tetragonal Ca2C [P4/mmm] by r2SCAN -> atomic volume 28 A^3/atom